DFT results

With r²SCAN+rVV10, we obtain for amorphous Hf55Lu34Al11 oxide (remark: a learned potential made the glass; this method failed its lab check; its conductivities tend to be low) a thermal conductivity (Allen-Feldman, 300 K) of 0.750 W m⁻¹ K⁻¹ and a thermal diffusivity D at room temperature of 0.309 mm²/s.